DFT results

r2SCAN+rVV10 predicts that Ba4Zr3PbO12 (Im-3m) has a formation energy per atom of -3.3 eV/atom.

vdW-DF-C09 predicts that rhombohedral InSbO3 (No. 160) has a volume of 16 A^3/atom.

PET-OMat-S (machine-learned potential) predicts that trigonal CGe5 (No. 156) has a volume of 20 A^3/atom.

N12-SX predicts that hexagonal BaSrZr2O6 (No. 187) (remark: doubtful: it includes the strain energy of another functional's geometry) has an energy relative to the composition-weighted average of BaZrO3 and SrZrO3 in their P63/mmc forms of 4.600 meV per atom.